At the r²SCAN level, Mg on Hf's site next to S on O's site in monoclinic HfO2 [P21/c] shows a metastable ε(3+/2+) − Ev of -0.04 eV, a metastable ε(2+/+) − Ev of 2.45 eV, a metastable ε(+/0) − Ev of 0.98 eV, a metastable ε(0/−) − Ev of 2.17 eV and a metastable ε(−/2−) − Ev of 1.38 eV.
At the HSE06 level, As on Si's site next to interstitial H in 4H-SiC [P63mc] shows a metastable ε(2+/+) − Ev of 1.94 eV, a metastable Ec − ε(2+/+) of 1.20 eV, a metastable ε(+/0) − Ev of 0.81 eV and a metastable Ec − ε(+/0) of 2.33 eV.